Calculated properties

formula	symmetry	case	method	result
BaNi3O4	Cmmm	on the lattice of BaCu3O4	PBEsol	net moment 0.3 μB per atom
SrCaS2	R-3m	+1% biaxial strain in the (10-10) plane	HSE06	calculated band gap 3.4 eV
trigonal O1 Sc6	P3̄1m	at 1 GPa	r2SCAN	volume 21 Å³ per atom
BaY2O4	Cmcm	-	r2SCAN	volume 16 Å³ per atom